Calculated properties

compound & symmetry & theory & E_form [eV/atom] \\
\hline
YMg4Ag2 & Cmmm, orthorhombic & r2SCAN & -0.14 \\
PdAg2Au3 & Fddd, orthorhombic & r2SCAN & -0.09 \\
Hf2ZrNi2Rh2As4 & Pm & r2SCAN & -0.86 \\
Ba2Cu2SbO6 & C2/m, monoclinic & r²SCAN+U & -1.91 \\
AgGa7Al3 & P3m1, trigonal & r2SCAN & 0.11 \\
V14MoIr & P4/mmm, tetragonal & r2SCAN & -0.17 \\
Ni14AlAs & P4/mmm & r2SCAN & -0.11 \\
Ag3NpI2Br6 & C2/m, monoclinic & r²SCAN+U & -0.85 \\